First-principles data

According to ωB97X-D3(BJ), gaseous La(allyl)3⁺ (doublet, cation of: tris(allyl)lanthanum) has a Hirshfeld charge q(La) of 0.77 e, a least positive Hirshfeld charge on one allyl ligand of -0.08 e, a most positive Hirshfeld charge on one allyl ligand of 0.38 e, a Hirshfeld spin population on the La atom of 0.09, a lowest Hirshfeld spin population on one allyl ligand of 0.00 and a highest Hirshfeld spin population on one allyl ligand of 0.9.